Be3 Ni1 (P21/m, No. 11) was studied in r²SCAN, where its London penetration depth without defects in r2SCAN, with any correction for spin-orbit coupling equals 37 nm, its coherence length without defects in r2SCAN, with any correction for spin-orbit coupling equals 1800 nm, its product of λ and the phonons' mean square energy in r2SCAN, with any correction for spin-orbit coupling equals 686 meV² and its logarithmic mean energy of the phonons that couple equals 28.1 meV.

Tc2 Ti1 V1 (P4/mmm, No. 123) was studied in r²SCAN, where its London penetration depth without defects in r2SCAN, with any correction for spin-orbit coupling equals 38 nm, its coherence length without defects in r2SCAN, with any correction for spin-orbit coupling equals 926 nm, its product of λ and the phonons' mean square energy in r2SCAN, with any correction for spin-orbit coupling equals 294 meV² and its logarithmic mean energy of the phonons that couple equals 24.7 meV.

Within r²SCAN, Mg1 Ni4 P3 (P4/mmm, No. 123) is found to have a London penetration depth without defects in r2SCAN, with any correction for spin-orbit coupling of 48 nm, a coherence length without defects in r2SCAN, with any correction for spin-orbit coupling of 1544 nm, a product of λ and the phonons' mean square energy in r2SCAN, with any correction for spin-orbit coupling of 263 meV² and a logarithmic mean energy of the phonons that couple of 19.7 meV.

C1 Nb3 (Pmmn, No. 59) was studied in r²SCAN, where its London penetration depth without defects in r2SCAN, with any correction for spin-orbit coupling equals 59 nm, its coherence length without defects in r2SCAN, with any correction for spin-orbit coupling equals 2728 nm, its product of λ and the phonons' mean square energy equals 337 meV² and its logarithmic mean energy of the phonons that couple in r2SCAN, with any correction for spin-orbit coupling equals 21.4 meV.